According to HSE06 hybrid DFT, a (11-20) slab of VMnTlCl6 [P312, No. 149] (film thickness 6.3 Å) has a magnetic moment of 0.78 μ_B/atom.